| Formula | Space group | System | Theory | Result |
|---|---|---|---|---|
| Zr$_2$Sc$_6$N | C2/c | (010) surface plane, terminated by 4 Sc, with Sc$_2$Zr$_2$N beneath | DFT-r2SCAN | E$_{surf}$ 1.23 J/m2 |
| Y$_2$OS$_2$ | P2$_1$/c | $\mathrm{N_{S}}$ center, 4e (0.42, 0.22, 0.47) | r2SCAN with HSE06 band edges | ZPL (e⁻ capture at q = 0) 2.42 eV; reorganization energy for electron capture by the q = 0 defect 1.04 eV; average phonon energy for electron capture in charge state 0 28 meV; lower-bound Huang-Rhys factor for capture of an electron by the defect with charge 0 36.9; classical barrier for electron capture by multiphonon emission at a center of charge 0 0.46 eV; luminescence band maximum for radiative capture of an electron by the defect with charge 0 1.38 eV |